ZrO2 in P21/c, baddeleyite structure, a < b < c, β = 99°, (110)[00-1] shear, all other stress components relaxed by RPBE (remark: the same calculation in r2SCAN missed its lab check) -> ideal shear strength (ISS) taken as the first peak in true stress 3.51 GPa